Simulation summary

monoclinic silver manganese fluoride (Ag₃MnF₇) (Cm, no. 8) by DFT (PBEsol) -> shortest distance between two atoms 1.799 Å
YbTaO4 (P2/c) by DFT (r2SCAN) -> shortest distance between two atoms 1.875 Å
monoclinic Pt-Pd-In compound PtPdIn (C2/m, no. 12) by DFT (r2SCAN) -> shortest distance between two atoms 2.743 Å
monoclinic GaAlS₂Se (Cm, no. 8) by hybrid DFT (HSE06) -> shortest distance between two atoms 2.180 Å
monoclinic Pd-Au compound Pd₅Au (C2/m, no. 12) by DFT (r2SCAN) -> shortest distance between two atoms 2.773 Å
monoclinic InSbTe₄ (C2/m, no. 12) by DFT (PBEsol) -> shortest distance between two atoms 2.986 Å
monoclinic palladium silver telluride (Pd₃AgTe) (P2₁/m, no. 11) by DFT (r2SCAN) -> shortest distance between two atoms 2.697 Å
Sc2CrC2 (C2/m) by DFT (r2SCAN) -> shortest distance between two atoms 1.839 Å